Compound  Symmetry  System  Method  Remark  Result
B4 ZnO  -  N_{O}-Ag_{Zn} associate, charge -1, C3v symmetry, local vibrational mode: the only one, 2-fold degenerate  DFT (r2SCAN)  -  share of the mode's kinetic energy (on the defect's N) 0.83; share of the mode's kinetic energy (on a Zn 1.91 Å from the defect's N, the highest in share of 3 such) 0.03; share of the mode's kinetic energy (on a Zn 1.91 Å from the defect's N, the 2nd highest in share of 3 such) 0.03; share of the mode's kinetic energy (on a Zn 1.91 Å from the defect's N, the 3rd highest in share of 3 such) 0.03
Pd monovacancy on the Si termination of MnP-type PdSi(100)  -  ideal cut  DFT (r2SCAN)  this method missed its lab check on pure metals' adatoms; its lowest form is Si vacancy plus Si on Pd's site; another, rearranged cut of this plane is lower; this ideal face wouldn't be stable in equilibrium  migration barrier (along [010]) 1.24 eV; saddle-point energy relative to the unreconstructed defect (along [010]) 0.75 eV; migration barrier (across [010]) 1.42 eV; migration barrier counted from the lowest metastable state on its path (across [010]) 1.06 eV; saddle-point energy relative to the unreconstructed defect (across [010]) 0.94 eV
6-layer WSe2 slab with layer registry AbA BcB CaC AbA CaC BcB, anions in capitals  -  sites lettered from the bottom, anions in capitals  rev-vdW-DF2 with spin-orbit coupling  not checked against measurements  valence band maximum relative to the vacuum above (at Γ) -4.956 eV; share of the valence band maximum on layer 1 from the bottom 0.00 %; share of the valence band maximum on layer 2 from the bottom 6 %; share of the valence band maximum on layer 3 from the bottom 26 %; share of the valence band maximum on layer 4 from the bottom 43 %; share of the valence band maximum on layer 5 from the bottom 22 %
H3PO4-mediated water attack that cleaves the Si–O bond of Si(CH3)F2-OSiH3 (a molecular model of a low-κ organosilicate) in aqueous solution  -  3 further explicit waters, etchant at 1 mol/L, associative path  ωB97M-V/SMD//B3LYP-D4  this method missed its lab check  gas-phase electronic part of the Gibbs energy barrier at 25 °C -13.4 kJ/mol; continuum solvation part of the Gibbs energy barrier at 25 °C 20.9 kJ/mol; zero-point part of the Gibbs energy barrier at 25 °C -5.0 kJ/mol; thermal enthalpy part of the Gibbs energy barrier at 25 °C -1.9 kJ/mol; entropic (-TΔS) part of the Gibbs energy barrier at 25 °C 60.5 kJ/mol
gas-phase dissociative ionization e⁻ + Hf(CF3)(NMe2)3 → Hf(CF3)(NMe2)2⁺ (rearranged) + NMe2 + 2 e⁻  -  -  r2SCAN-D4//ωB97X-D3(BJ)  not checked against measurements  thermochemical threshold energy at 0 K 8.26 eV
ScAl  Pm-3m, cubic  free-standing 1.19 nm thick (110) film, 5 atomic layers, 300 K, current along [1-10]  RPBE on rescaled r2SCAN geometries  not checked against measurements  ballistic conductance per width 5.59 G₀/nm; ballistic conductance per cross-sectional area 0.359 ×10¹⁵ S/m²; ratio to the bulk's ballistic conductance per area 0.925; ratio to the bulk's conductivity (at the same constant relaxation time) 0.676
amorphous In-Ga-Zn oxide (In:Ga:Zn = 1:1:4)  -  O atom (neighbours Ga at 1.91 Å (which has 4 O), Ga at 1.94 Å (4 O), Zn at 2.04 Å (4 O), In at 2.28 Å (5 O); 3.13 Å from the defect) at an O vacancy holding one H (charge +1; as H on metal; the missing O was bonded to 2 In and 2 Zn; nearest metals In at 1.9 Å, Zn at 2.0 Å, Zn at 2.2 Å, In at 3.0 Å and Ga at 3.0 Å)  DFT (r2SCAN)  such values missed their lab check; a learned potential made the glass  quadrupole coupling C_Q of ¹⁷O -2.64 MHz; field-gradient asymmetry η 0.66
amorphous In-Zn-O with In:Zn = 5:1  -  O atom (bonded to 4 In; 2.87 Å from the defect) at an O vacancy (charge 0; the missing O was bonded to 3 In; nearest metals In at 1.5 Å, In at 1.9 Å, In at 2.7 Å, In at 2.8 Å and Zn at 2.9 Å)  DFT (r2SCAN)  such values missed their lab check; a learned potential made the glass  quadrupole coupling C_Q of ¹⁷O 2.32 MHz; field-gradient asymmetry η 0.68
amorphous In-Ga oxide (In:Ga = 2:1)  -  O atom (bonded to 2 In and 1 Ga; to 3 In and 1 Ga without the defect; 2.15 Å from the defect) at an O vacancy (charge +2; the missing O was bonded to 2 In and 1 Ga; nearest metals Ga at 2.1 Å, In at 2.3 Å, In at 2.4 Å, In at 3.4 Å and In at 3.6 Å)  DFT (r2SCAN)  such values missed their lab check; a learned potential made the glass  quadrupole coupling C_Q of ¹⁷O 5.31 MHz; field-gradient asymmetry η 0.19
α-cristobalite SiO2(101) surface with 4.9 single silanol groups/nm²  -  reaction O-H* + Ti(OEt)4 → O-Ti(OEt)3* + EtOH (first ligand exchange), 1.63 nm² cell  transition-state theory on rev-vdW-DF2//r2SCAN+rVV10  r2SCAN+rVV10 missed its lab check on barriers; the products lie above the transition state  log10 of the rate constant of crossing the barrier in s⁻¹ (from the adsorbed state, 100 °C) 9.5; log10 of the rate constant of crossing the barrier in s⁻¹ (from the adsorbed state, 200 °C) 10.2; log10 of the rate constant of crossing the barrier in s⁻¹ (from the adsorbed state, 300 °C) 10.6; log10 of the rate constant of crossing the barrier in s⁻¹ (from the adsorbed state, 400 °C) 10.9
O loss from WOCl4* to give WCl4* and O* on the Si-terminated (112) facet of tetragonal-phase WSi2 already carrying 5.6 I adatoms per nm²  -  1.24 nm² cell  r2SCAN+rVV10//rev-vdW-DF2  the same calculation in rev-vdW-DF2 missed its lab check on clean surfaces' barriers; the layer has a lower arrangement that the search missed; the barrier may be too high, as the path starts above the reactants' lowest state; the surface itself rearranges; the layer rearranges into a higher form than its reference, and a lower one may exist; may include a further rebuilding of the surface; the clean surface was searched harder than the layer; it binds differently on the clean surface  energy of the transition state less that on the clean surface, both relative to the gas 1.99 eV
Si0.5Ge0.5(100)-(2×1), with one H on each dimer atom, then modified (H replaced by Cl: 4.9 per nm²)  -  recoil ejection of Cl from the surface, kick along the outward normal to the Cl atom, which has 1 Cl-Ge bond to the surface and is outermost, 1.22 nm² cell at 0 K, one trajectory after a recoil of 3.997 eV  r2SCAN molecular dynamics  -  force pulling the Cl back (at 13.2 fs) 2.27 eV/Å; force pulling the Cl back (at 26.4 fs) 1.87 eV/Å; force pulling the Cl back (at 41.8 fs) 1.40 eV/Å; force pulling the Cl back (at 63.8 fs) 0.70 eV/Å; force pulling the Cl back (at 90.2 fs) 0.33 eV/Å
α-Bi2Te3  -  point defect Mn_{i}  r2SCAN+rVV10  -  Bader charge of the Mn atom (defect charge +2) 0.99 e
amorphous In-Zn oxide (In:Zn = 1:3)  -  O atom (bonded to 1 In and 3 Zn; 3.20 Å from the defect) at an O vacancy holding two H (charge 0; as two H on metals; the missing O was bonded to 1 In and 3 Zn; nearest metals In at 2.0 Å, Zn at 2.1 Å, Zn at 2.1 Å, Zn at 2.3 Å and In at 3.3 Å)  LAK on r2SCAN geometries  such values missed their lab check; a learned potential made the glass; the sign means little, as η is near 1  quadrupole coupling C_Q of ¹⁷O -2.42 MHz
amorphous Ga-Zn-O with Ga:Zn = 2:1  -  Ga atom (neighbours O at 1.94, 1.95, 1.99 and 2.06 Å; H at 1.61 Å; nearest metal Ga at 2.77 Å; 1.61 Å from the defect) at interstitial H (charge -1; as H on metal; nearest metals Ga at 1.6 Å, Zn at 2.1 Å, Ga at 2.3 Å, Ga at 2.9 Å and Ga at 3.1 Å)  LAK on r2SCAN geometries  such values missed their lab check; a learned potential made the glass; usually not the lowest form at this charge; includes a lasting rearrangement of the glass  quadrupole coupling C_Q of ⁷¹Ga 36.3 MHz; field-gradient asymmetry η 0.66
atomic Rh on a single ZrS2 sheet (1T polytype, isolated adatom)  -  -  transition-state theory on rev-vdW-DF2 with r2SCAN+rVV10's prefactor  the same calculation in r2SCAN+rVV10 missed its lab check on barriers  rate per path of hopping in the easiest direction (25 °C) 0.00038 s⁻¹; rate per path of hopping in the easiest direction (100 °C) 0.63 s⁻¹; rate per path of hopping in the easiest direction (250 °C) 3000 s⁻¹; rate per path of hopping in the easiest direction (400 °C) 320000 s⁻¹
Pd3Be  Cmcm, orthorhombic  averaged over orientations, single crystal with fully diffuse surfaces  PBEsol + a Boltzmann size-effect model  not checked against measurements; its bulk resistivity comes from a calculation that missed its lab check  thin-film resistivity at 295 K (5 nm thick) 19.1 μΩ cm; thin-film resistivity at 295 K (10 nm thick) 13.4 μΩ cm; thin-film resistivity at 295 K (20 nm thick) 10.3 μΩ cm; thin-film resistivity at 295 K (50 nm thick) 8.35 μΩ cm
amorphous indium gallium zinc oxide with an atomic ratio of In:Ga:Zn = 4:1:1  -  O atom (of a hydroxyl; neighbours In at 2.15 Å (which has 6 O), In at 2.16 Å (5 O); H at 0.978 Å; 0.98 Å from the defect) at interstitial H (charge -1; as a hydroxyl; nearest metals In at 2.6 Å, In at 2.7 Å, In at 2.8 Å, Zn at 3.2 Å and In at 3.2 Å)  DFT (r2SCAN)  such values missed their lab check; a learned potential made the glass; it may ionize in a larger cell; metals trap two of the electrons, and in HSE06 such forms are almost never as stable as charge +1  quadrupole coupling C_Q of ¹⁷O -6.25 MHz; field-gradient asymmetry η 0.73
gas-phase reaction C6H5NH2 + SiCl(OSiH3)3 → HCl + Si(OSiH3)3(NHC6H5)  -  second reactant: a molecular model of a chloride; surface modeled: silica  transition-state theory with Eckart tunneling on r2SCAN-D4//ωB97X-D3(BJ)  not checked against measurements  log10 of the rate constant in cm³ molecule⁻¹ s⁻¹ (100 °C, high-pressure limit) -24.0; log10 of the rate constant in cm³ molecule⁻¹ s⁻¹ (200 °C, high-pressure limit) -22.6; log10 of the rate constant in cm³ molecule⁻¹ s⁻¹ (300 °C, high-pressure limit) -21.6; log10 of the rate constant in cm³ molecule⁻¹ s⁻¹ (400 °C, high-pressure limit) -20.9
monoclinic ZrO2  P21/c  Os on Zr's site, charge 0, spin 1, about C1 symmetry, nucleus: Zr with 7 O at 2.05 to 2.26 Å, 3.19 Å from the atom with the most spin  r2SCAN on HSE06 geometries  hardly checked against measurements for such a metal; the isotropic part lacks core polarization; in a test radical the isotropic part was over 25% off the all-electron value  axial ⁹¹Zr hyperfine coupling b (A∥ = a + 2b) -0.78 MHz
amorphous In-Zn-O with In:Zn = 1:2  -  O atom (bonded to 1 In and 3 Zn at 1.96 to 2.09 Å), defect-free, quenched sample 7  r2SCAN with semicore states  such values missed their lab check; a learned potential made the glass  quadrupole coupling C_Q of ¹⁷O -1.63 MHz
antipolar orthorhombic (Pbca) Hf0.5Zr0.5O2 with Be on 3.12% of the cation sites and compensating vacancies on 1.56% of the O sites  -  clamped to the polar phase's (001) plane at 0% biaxial strain, in its own lowest orientation, one quasi-random Zr16Hf15BeO63 cell  r2SCAN+rVV10  -  volume per cation site 33.12 Å³; mean in-plane stress (positive if tensile) -1.6 GPa
a-HfO2 with OH coverage of 6.7 nm⁻²  -  N atom (in C12H29N3Ta; bonded to C and Ta) of the adsorbed product of the step O-H* + Ta(NtBu)(NEt2)3 → O-Ta(NtBu)(NEt2)2* + HNEt2, coverage 0.84 per nm²  r2SCAN ΔSCF on r2SCAN+rVV10 geometries  its lab check passed, but had no case like this; one small patch, and a learned potential made the glass; the product may have lower forms  core-level N 1s binding energy (from the vacuum level of the adsorbate-free surface, calibrated to one measured line) 400.86 eV
cubic BN  -  point defect Ti_{B}, net spin 1 μB at charge 0 and 2 μB at charge -1  hybrid DFT (HSE06)  such values missed their lab check  relaxation energy (charge 0, from the geometry of charge -1) 0.47 eV; Huang Rhys factor (charge 0, from the geometry of charge -1) 3.8; effective phonon energy (charge 0, along the 0/-1 configuration coordinate) 110 meV; relaxation energy (charge -1, from the geometry of charge 0) 0.47 eV; Huang Rhys factor (charge -1, from the geometry of charge 0) 3.8; effective phonon energy (charge -1, along the 0/-1 configuration coordinate) 110 meV